DFT results

Task: estimate the r2SCAN+rVV10 result for a (10-11)-oriented surface of trigonal Mn2PbCl6 in #162 (thickness t = 12.4 Å).
Answer: electron affinity 3.7 eV

Task: estimate the DFT-HSE06 result for a (110)-oriented surface of orthorhombic SnZn2O4 in #65 (thickness t = 14.4 Å).
Answer: electron affinity 4.4 eV
Measurements on SnZn2O4 (Fd-3m) find an electron affinity of 4.33 eV.

Task: estimate the DFT-r2SCAN result for a two-dimensional crystal of rhombohedral PtMn3S8 in #166 (2L).
Answer: electron affinity 5.5 eV

Task: estimate the r2SCAN+D3(BJ) result for the (110) surface of LiTiSi2O6 in C2/c (12.6 Å film).
Answer: electron affinity 3.7 eV